Calculated properties

Crystal & Case & Method & Remark & ¹¹⁵In nuclear quadrupole coupling constant [MHz] & net spin within the atom's Voronoi cell [electrons] \\
\hline
c-In$_2$O$_3$ & indium vacancy next to tin incorporated on the indium sublattice (V$_{\mathrm{In}}$–Sn$_{\mathrm{In}}$), charge -1, spin 1/2, on the In site with 6 O at a mean 2.18 Å and the In site with 6 O at a mean 2.19 Å, about C1 symmetry, nucleus: In with 6 O at 2.11 to 2.24 Å, 2.23 Å from the atom with the most spin & DD-PBE0 on HSE06 geometries & this charge is never the stable one & 156 & -0.006 \\